Simulation summary

Calculations on CH3NC(CH3)NCH2 adsorbed on Co/Si-terminated CoSi(100) with detailed balance with unit sticking on optB88-vdW//rev-vdW-DF2 (remark: the same calculation in rev-vdW-DF2 missed its lab check on binding energies) yield a log₁₀ of the desorption rate coefficient in s⁻¹ at 200 °C of -13.1, a log₁₀ of the desorption rate coefficient in s⁻¹ at 300 °C of -7.4 and a log₁₀ of the desorption rate coefficient in s⁻¹ at 400 °C of -3.5.
With detailed balance with unit sticking on r²SCAN+rVV10//rev-vdW-DF2, we obtain for Si(CH3)3(OCH(CH2N(CH3)2)(CH3)) adsorbed on Ni(111) (remark: the same calculation in rev-vdW-DF2 missed its lab check on binding energies) a log₁₀ of the desorption rate coefficient in s⁻¹ at 200 °C of 1.1, a log₁₀ of the desorption rate coefficient in s⁻¹ at 300 °C of 4.2 and a log₁₀ of the desorption rate coefficient in s⁻¹ at 400 °C of 6.4.
Calculations on SiH3CH2CHCH2 adsorbed on Ni/Si-terminated NiSi(111) with detailed balance with unit sticking on rev-vdW-DF2 (remark: this method missed its lab check on binding energies; some starts fell apart, so it may be short-lived) yield a log₁₀ of the desorption rate coefficient in s⁻¹ at 200 °C of 0.7, a log₁₀ of the desorption rate coefficient in s⁻¹ at 300 °C of 3.8 and a log₁₀ of the desorption rate coefficient in s⁻¹ at 400 °C of 6.0.
With detailed balance with unit sticking on rev-vdW-DF2, we obtain for the BH₂Br adsorbate on W(110) (remark: this method missed its lab check on binding energies) a log₁₀ of the desorption rate coefficient in s⁻¹ at 200 °C of -15.1, a log₁₀ of the desorption rate coefficient in s⁻¹ at 300 °C of -9.5 and a log₁₀ of the desorption rate coefficient in s⁻¹ at 400 °C of -5.6.
Calculations on adsorbed RuCl₄ on Al-terminated RuAl(100) with detailed balance with unit sticking on optB88-vdW//rev-vdW-DF2 (remark: the same calculation in rev-vdW-DF2 missed its lab check on binding energies) yield a log₁₀ of the desorption rate coefficient in s⁻¹ at 200 °C of -55.0, a log₁₀ of the desorption rate coefficient in s⁻¹ at 300 °C of -42.3 and a log₁₀ of the desorption rate coefficient in s⁻¹ at 400 °C of -33.4.
Calculations on adsorbed MoCl₃ on silicon-terminated MoSi₂(101̄1) (hexagonal polymorph) with detailed balance with unit sticking on rev-vdW-DF2 (remark: this method missed its lab check on binding energies; the surface itself rearranges; some starts fell apart, so it may be short-lived) yield a log₁₀ of the desorption rate coefficient in s⁻¹ at 200 °C of -21.2, a log₁₀ of the desorption rate coefficient in s⁻¹ at 300 °C of -14.3 and a log₁₀ of the desorption rate coefficient in s⁻¹ at 400 °C of -9.5.
With detailed balance with unit sticking on optB88-vdW//rev-vdW-DF2, we obtain for the CH₃CH₂CH₃ adsorbate on Mo(111) (remark: the same calculation in rev-vdW-DF2 missed its lab check on binding energies) a log₁₀ of the desorption rate coefficient in s⁻¹ at 200 °C of 11.0, a log₁₀ of the desorption rate coefficient in s⁻¹ at 300 °C of 11.7 and a log₁₀ of the desorption rate coefficient in s⁻¹ at 400 °C of 12.2.
Calculations on the Rh(CH₂CHCH₂)(CO)₂ adsorbate on Rh(111) with detailed balance with unit sticking on rev-vdW-DF2 (remark: this method missed its lab check on binding energies) yield a log₁₀ of the desorption rate coefficient in s⁻¹ at 200 °C of -15.7, a log₁₀ of the desorption rate coefficient in s⁻¹ at 300 °C of -9.8 and a log₁₀ of the desorption rate coefficient in s⁻¹ at 400 °C of -5.7.
With detailed balance with unit sticking on r²SCAN+rVV10//rev-vdW-DF2, we obtain for adsorbed AlH₂F on Al-terminated Al₃Ta(110) (remark: the same calculation in rev-vdW-DF2 missed its lab check on binding energies) a log₁₀ of the desorption rate coefficient in s⁻¹ at 200 °C of -6.9, a log₁₀ of the desorption rate coefficient in s⁻¹ at 300 °C of -2.7 and a log₁₀ of the desorption rate coefficient in s⁻¹ at 400 °C of 0.2.
With detailed balance with unit sticking on rev-vdW-DF2, we obtain for SiH3OH adsorbed on Ru/Si-terminated CsCl-type RuSi(110) (remark: this method missed its lab check on binding energies) a log₁₀ of the desorption rate coefficient in s⁻¹ at 200 °C of -1.3, a log₁₀ of the desorption rate coefficient in s⁻¹ at 300 °C of 1.9 and a log₁₀ of the desorption rate coefficient in s⁻¹ at 400 °C of 4.1.
With detailed balance with unit sticking on rev-vdW-DF2, we obtain for the CF₂CO adsorbate on Ru(0001) (remark: this method missed its lab check on binding energies) a log₁₀ of the desorption rate coefficient in s⁻¹ at 200 °C of -16.1, a log₁₀ of the desorption rate coefficient in s⁻¹ at 300 °C of -10.1 and a log₁₀ of the desorption rate coefficient in s⁻¹ at 400 °C of -5.9.
Calculations on PtF₄ adsorbed on Si-terminated PtSi(011) (axes b < a < c) with detailed balance with unit sticking on r²SCAN+rVV10//rev-vdW-DF2 (remark: the same calculation in rev-vdW-DF2 missed its lab check on binding energies) yield a log₁₀ of the desorption rate coefficient in s⁻¹ at 200 °C of -48.3, a log₁₀ of the desorption rate coefficient in s⁻¹ at 300 °C of -37.0 and a log₁₀ of the desorption rate coefficient in s⁻¹ at 400 °C of -29.0.
With detailed balance with unit sticking on rev-vdW-DF2, we obtain for the CH₂CCH₂ adsorbate on Co(0001) (remark: this method missed its lab check on binding energies; the program warned about an electronic state) a log₁₀ of the desorption rate coefficient in s⁻¹ at 200 °C of -1.7, a log₁₀ of the desorption rate coefficient in s⁻¹ at 300 °C of 1.6 and a log₁₀ of the desorption rate coefficient in s⁻¹ at 400 °C of 3.9.
Calculations on SiCl₃CH₂CHCH₂ adsorbed on Si-terminated IrSi(011) (axes b < a < c) with detailed balance with unit sticking on optB88-vdW//rev-vdW-DF2 (remark: the same calculation in rev-vdW-DF2 missed its lab check on binding energies) yield a log₁₀ of the desorption rate coefficient in s⁻¹ at 200 °C of 6.0, a log₁₀ of the desorption rate coefficient in s⁻¹ at 300 °C of 8.3 and a log₁₀ of the desorption rate coefficient in s⁻¹ at 400 °C of 9.9.
With detailed balance with unit sticking on optB88-vdW//rev-vdW-DF2, we obtain for SiBr3Cl adsorbed on Si-terminated ZrSi2(021) (axes c < a < b) (remark: the same calculation in rev-vdW-DF2 missed its lab check on binding energies) a log₁₀ of the desorption rate coefficient in s⁻¹ at 200 °C of 11.2, a log₁₀ of the desorption rate coefficient in s⁻¹ at 300 °C of 12.1 and a log₁₀ of the desorption rate coefficient in s⁻¹ at 400 °C of 12.7.
Calculations on the C₂H₄ adsorbate on Ir(211) with detailed balance with unit sticking on RPBE//rev-vdW-DF2 (remark: the same calculation in rev-vdW-DF2 missed its lab check on binding energies) yield a log₁₀ of the desorption rate coefficient in s⁻¹ at 200 °C of 3.0, a log₁₀ of the desorption rate coefficient in s⁻¹ at 300 °C of 5.3 and a log₁₀ of the desorption rate coefficient in s⁻¹ at 400 °C of 7.0.
With detailed balance with unit sticking on rev-vdW-DF2, we obtain for Al(CH3CH(CH2)CH3)2Cp adsorbed on Al-terminated Al3Ti(110) (remark: this method missed its lab check on binding energies) a log₁₀ of the desorption rate coefficient in s⁻¹ at 200 °C of 9.9, a log₁₀ of the desorption rate coefficient in s⁻¹ at 300 °C of 11.4 and a log₁₀ of the desorption rate coefficient in s⁻¹ at 400 °C of 12.3.
With detailed balance with unit sticking on r²SCAN+rVV10//rev-vdW-DF2, we obtain for CH₃C(NH)NH₂ on the Al/Co-terminated (110) surface of CoAl (remark: the same calculation in rev-vdW-DF2 missed its lab check on binding energies; the slab's lower magnetic state isn't used) a log₁₀ of the desorption rate coefficient in s⁻¹ at 200 °C of -2.8, a log₁₀ of the desorption rate coefficient in s⁻¹ at 300 °C of 1.0 and a log₁₀ of the desorption rate coefficient in s⁻¹ at 400 °C of 3.7.
Calculations on TiF₃* on γ-TiAl(110) with Al termination with detailed balance with unit sticking on r²SCAN+rVV10//rev-vdW-DF2 (remark: the same calculation in rev-vdW-DF2 missed its lab check on binding energies; the energy of spin polarization is rev-vdW-DF2's; the slab's lower magnetic state isn't used) yield a log₁₀ of the desorption rate coefficient in s⁻¹ at 200 °C of -11.4, a log₁₀ of the desorption rate coefficient in s⁻¹ at 300 °C of -6.3 and a log₁₀ of the desorption rate coefficient in s⁻¹ at 400 °C of -2.7.
Calculations on Al(iPr-amd)Cl2 adsorbed on Al-terminated θ-CuAl2(001) (iPr-amd: N,N'-diisopropylacetamidinate) with detailed balance with unit sticking on rev-vdW-DF2 (remark: this method missed its lab check on binding energies) yield a log₁₀ of the desorption rate coefficient in s⁻¹ at 200 °C of 8.4, a log₁₀ of the desorption rate coefficient in s⁻¹ at 300 °C of 10.7 and a log₁₀ of the desorption rate coefficient in s⁻¹ at 400 °C of 12.3.
Calculations on C₂H₆ on the Al/Sc-terminated (111) surface of Al₃Sc with detailed balance with unit sticking on r²SCAN+rVV10//rev-vdW-DF2 (remark: the same calculation in rev-vdW-DF2 missed its lab check on binding energies) yield a log₁₀ of the desorption rate coefficient in s⁻¹ at 200 °C of 11.5, a log₁₀ of the desorption rate coefficient in s⁻¹ at 300 °C of 11.9 and a log₁₀ of the desorption rate coefficient in s⁻¹ at 400 °C of 12.1.
With detailed balance with unit sticking on optB88-vdW//rev-vdW-DF2, we obtain for CH₃C(O)CHCCH₂* on ScSi(010) (Sc/Si termination, cell with c < a < b) (remark: the same calculation in rev-vdW-DF2 missed its lab check on binding energies; the program warned about an electronic state) a log₁₀ of the desorption rate coefficient in s⁻¹ at 200 °C of -21.2, a log₁₀ of the desorption rate coefficient in s⁻¹ at 300 °C of -14.2 and a log₁₀ of the desorption rate coefficient in s⁻¹ at 400 °C of -9.3.
With detailed balance with unit sticking on optB88-vdW//rev-vdW-DF2, we obtain for SiF2I2 adsorbed on Si-terminated tetragonal WSi2(112) (remark: the same calculation in rev-vdW-DF2 missed its lab check on binding energies) a log₁₀ of the desorption rate coefficient in s⁻¹ at 200 °C of 10.6, a log₁₀ of the desorption rate coefficient in s⁻¹ at 300 °C of 11.6 and a log₁₀ of the desorption rate coefficient in s⁻¹ at 400 °C of 12.3.
With detailed balance with unit sticking on rev-vdW-DF2, we obtain for H₂O on the Al/Ni-terminated (110) surface of NiAl (remark: this method missed its lab check on binding energies) a log₁₀ of the desorption rate coefficient in s⁻¹ at 200 °C of 10.0, a log₁₀ of the desorption rate coefficient in s⁻¹ at 300 °C of 10.8 and a log₁₀ of the desorption rate coefficient in s⁻¹ at 400 °C of 11.3.
With detailed balance with unit sticking on r²SCAN+rVV10//rev-vdW-DF2, we obtain for adsorbed SiBr₃I on Si-terminated NbSi₂(101̄2) (remark: the same calculation in rev-vdW-DF2 missed its lab check on binding energies) a log₁₀ of the desorption rate coefficient in s⁻¹ at 200 °C of 10.8, a log₁₀ of the desorption rate coefficient in s⁻¹ at 300 °C of 11.8 and a log₁₀ of the desorption rate coefficient in s⁻¹ at 400 °C of 12.5.
With detailed balance with unit sticking on rev-vdW-DF2, we obtain for adsorbed SiH₃I on Si-terminated Mo₃Si(110) (remark: this method missed its lab check on binding energies; some starts fell apart, so it may be short-lived) a log₁₀ of the desorption rate coefficient in s⁻¹ at 200 °C of -0.9, a log₁₀ of the desorption rate coefficient in s⁻¹ at 300 °C of 2.2 and a log₁₀ of the desorption rate coefficient in s⁻¹ at 400 °C of 4.3.
With detailed balance with unit sticking on optB88-vdW//rev-vdW-DF2, we obtain for HF adsorbed on Si-terminated NiSi2(111) (remark: the same calculation in rev-vdW-DF2 missed its lab check on binding energies) a log₁₀ of the desorption rate coefficient in s⁻¹ at 200 °C of 11.8, a log₁₀ of the desorption rate coefficient in s⁻¹ at 300 °C of 12.0 and a log₁₀ of the desorption rate coefficient in s⁻¹ at 400 °C of 12.2.
Calculations on MoOCl adsorbed on Mo/N-terminated β-Mo2N(001) with detailed balance with unit sticking on RPBE//rev-vdW-DF2 (remark: the same calculation in rev-vdW-DF2 missed its lab check on binding energies) yield a log₁₀ of the desorption rate coefficient in s⁻¹ at 200 °C of -27.4, a log₁₀ of the desorption rate coefficient in s⁻¹ at 300 °C of -19.3 and a log₁₀ of the desorption rate coefficient in s⁻¹ at 400 °C of -13.7.
Calculations on Ir(acac)(CO)2 adsorbed on Al/Ir-terminated IrAl(110) (acac: acetylacetonate) with detailed balance with unit sticking on r²SCAN+rVV10//rev-vdW-DF2 (remark: the same calculation in rev-vdW-DF2 missed its lab check on binding energies) yield a log₁₀ of the desorption rate coefficient in s⁻¹ at 200 °C of -14.1, a log₁₀ of the desorption rate coefficient in s⁻¹ at 300 °C of -8.4 and a log₁₀ of the desorption rate coefficient in s⁻¹ at 400 °C of -4.4.
Calculations on PH3 adsorbed on Ni-terminated δ-Ni2Si(100) (axes b < a < c) with detailed balance with unit sticking on RPBE//rev-vdW-DF2 (remark: the same calculation in rev-vdW-DF2 missed its lab check on binding energies) yield a log₁₀ of the desorption rate coefficient in s⁻¹ at 200 °C of 4.8, a log₁₀ of the desorption rate coefficient in s⁻¹ at 300 °C of 6.6 and a log₁₀ of the desorption rate coefficient in s⁻¹ at 400 °C of 7.8.
Calculations on the SiHCl₃ adsorbate on Cu(111) with detailed balance with unit sticking on r²SCAN+rVV10//rev-vdW-DF2 (remark: the same calculation in rev-vdW-DF2 missed its lab check on binding energies) yield a log₁₀ of the desorption rate coefficient in s⁻¹ at 200 °C of 11.1, a log₁₀ of the desorption rate coefficient in s⁻¹ at 300 °C of 11.9 and a log₁₀ of the desorption rate coefficient in s⁻¹ at 400 °C of 12.3.
With detailed balance with unit sticking on r²SCAN+rVV10//rev-vdW-DF2, we obtain for the CH₂CH₂CH₂CHCH ring adsorbed on Al/Rh-terminated RhAl(110) (remark: the same calculation in rev-vdW-DF2 missed its lab check on binding energies) a log₁₀ of the desorption rate coefficient in s⁻¹ at 200 °C of 3.4, a log₁₀ of the desorption rate coefficient in s⁻¹ at 300 °C of 5.9 and a log₁₀ of the desorption rate coefficient in s⁻¹ at 400 °C of 7.6.